Computed values

LAK on r²SCAN geometries predicts that an O atom (bonded to 4 In; to 3 In without the defect; 3.34 Å from the defect) at an O vacancy holding two H (charge 0; as two H on metals; the missing O was bonded to 3 In; nearest metals In at 2.2 Å, In at 2.3 Å, In at 2.4 Å, In at 3.2 Å and In at 3.2 Å) in glassy In2O3 (remark: such values missed their lab check; a learned potential made the glass) has a quadrupole coupling C_Q of ¹⁷O of 2.24 MHz.
LAK on r²SCAN geometries predicts that an O atom (bonded to 1 Ga and 3 Zn; 3.39 Å from the defect) at an O vacancy (charge 0; the missing O was bonded to 3 Ga; nearest metals Ga at 1.4 Å, Ga at 2.2 Å, Ga at 2.8 Å, Zn at 3.3 Å and Ga at 3.3 Å) in amorphous gallium zinc oxide with an atomic Ga:Zn ratio of 2:1 (remark: such values missed their lab check; a learned potential made the glass) has a quadrupole coupling C_Q of ¹⁷O of -2.08 MHz.
r²SCAN predicts that an O atom (bonded to 2 In and 1 Ga; 3.04 Å from the defect) at an O vacancy holding two H (charge +2; as one H on metal and a hydroxyl; the missing O was bonded to 2 In and 1 Ga; nearest metals Ga at 1.9 Å, In at 2.7 Å, Ga at 3.0 Å, Ga at 3.2 Å and In at 3.4 Å) in amorphous In-Ga oxide (In:Ga = 1:2) (remark: such values missed their lab check; a learned potential made the glass) has a quadrupole coupling C_Q of ¹⁷O of 5.88 MHz and a field-gradient asymmetry η of 0.27.
HSE06 on r²SCAN geometries gives an O atom (bonded to 3 Ga and 1 Zn; to 2 Ga and 1 Zn without the defect; 2.51 Å from the defect) at an O vacancy (charge +2; the missing O was bonded to 3 Ga; nearest metals Ga at 1.9 Å, Ga at 2.8 Å, Ga at 2.9 Å, Ga at 3.1 Å and Ga at 3.6 Å) in amorphous gallium zinc oxide with an atomic Ga:Zn ratio of 5:1 (remark: such values missed their lab check; a learned potential made the glass; includes a lasting rearrangement of the glass) a quadrupole coupling C_Q of ¹⁷O of 3.12 MHz.
HSE06 on r²SCAN geometries predicts that an O atom (bonded to 1 In, 2 Ga and 1 Zn; 3.44 Å from the defect) at interstitial H (charge +1; as a hydroxyl; nearest metals Zn at 2.3 Å, Zn at 2.6 Å, In at 2.7 Å, Ga at 2.7 Å and Zn at 2.7 Å) in amorphous InGaZnO4 (cooled at 270 K/ps) (remark: such values missed their lab check; a learned potential made the glass) has a quadrupole coupling C_Q of ¹⁷O of 3.04 MHz.
r²SCAN predicts that an O atom (bonded to 4 In; 2.67 Å from the defect) at an O vacancy (charge +2; the missing O was bonded to 2 In and 2 Zn; nearest metals Zn at 2.1 Å, Zn at 2.3 Å, In at 2.4 Å, In at 2.4 Å and Zn at 2.8 Å) in amorphous indium zinc oxide with an atomic In:Zn ratio of 1:2 (remark: such values missed their lab check; a learned potential made the glass; includes a lasting rearrangement of the glass) has a quadrupole coupling C_Q of ¹⁷O of 1.70 MHz and a field-gradient asymmetry η of 0.80.
LAK on r²SCAN geometries predicts that an O atom (bonded to 2 Ga and 1 Zn; 3.03 Å from the defect) at an O vacancy (charge 0; the missing O was bonded to 2 Ga and 2 Zn; nearest metals Ga at 1.5 Å, Zn at 1.6 Å, Zn at 2.3 Å, Ga at 2.7 Å and Ga at 3.5 Å) in amorphous In-Ga-Zn oxide (In:Ga:Zn = 1:3:6) (remark: such values missed their lab check; a learned potential made the glass) has a quadrupole coupling C_Q of ¹⁷O of 3.41 MHz.